Computed values

TPSS run on lithium lutetium palladium silicide (LiLuPdSi) (space group F-43m) finished: harmonic average of the effective mass of holes over crystal directions = 0.225 mₑ
MGGAC run on B2AsP (space group P-4m2), periodic 2/2 multilayer finished: harmonic average of the effective mass of holes over crystal directions = 0.268 mₑ, median of the optical transition energies = 6.757 eV
HSE06 run on Si2Ge2N4SO (space group Cm), periodic 1/1 multilayer finished: harmonic average of the effective mass of holes over crystal directions = 2.120 mₑ
HSE06 run on K6OS2 (space group P-3m1) finished: harmonic average of the effective mass of holes over crystal directions = 1.443 mₑ, median of the optical transition energies = 7.322 eV
PBEsol run on Cu2Cs2SSe (space group Amm2) (remark: doubtful) finished: harmonic average of the effective mass of holes over crystal directions = 0.515 mₑ
PBEsol run on rubidium zinc phosphide (RbZnP) (space group P63/mmc) finished: harmonic average of the effective mass of holes over crystal directions = 0.178 mₑ, GH = 27.54 GPa, Young's modulus (Voigt–Reuss–Hill average) = 67.09 GPa, C11 = 111.5 GPa, C12 = 31.43 GPa, C13 = 10.40 GPa
TASK run on Re2S2TeSe (space group P-4m2), periodic 2/2 multilayer finished: harmonic average of the effective mass of holes over crystal directions = 0.421 mₑ
r2SCAN run on MgGeSbAs (space group P-4), 2 + 2 superlattice finished: harmonic average of the effective mass of holes over crystal directions = 0.161 mₑ
r2SCAN run on magnesium zinc carbide (MgZnC) (space group P4/mmm), periodic 2/2 multilayer finished: harmonic average of the effective mass of holes over crystal directions = 0.271 mₑ, median of the optical transition energies = 4.726 eV
r2SCAN+rVV10 run on hafnium zirconium tin sulfide (HfZrSn2S8) (space group P2/m), periodic 1/1 multilayer finished: harmonic average of the effective mass of holes over crystal directions = 0.700 mₑ, median of the optical transition energies = 5.203 eV
HSE06 run on indium gallium phosphide (InGaP2) (space group Cmmm), periodic 3/3 multilayer finished: harmonic average of the effective mass of holes over crystal directions = 0.299 mₑ
PBEsol run on yttrium lutetium bismuth oxide (YLuBi2O8) (space group P-1), periodic 2/2 multilayer finished: harmonic average of the effective mass of holes over crystal directions = 2.688 mₑ, GH = 57.81 GPa, Young's modulus (Voigt–Reuss–Hill average) = 152.4 GPa, ν_VRH = 0.318, longitudinal wave speed cL in a polycrystal = 4.981 km/s, polycrystalline transverse sound velocity = 2.573 km/s